DFT results

## Al4Au2Sc3 (space group C2/m)
r2SCAN+SOC results
density of states within about 0.4 eV of the Fermi level: 0.527 states/eV per atom

## Pt5Pd3Zr4Mg4 (space group Cm)
LDA results
density of states within about 0.4 eV of the Fermi level: 0.569 states/eV per atom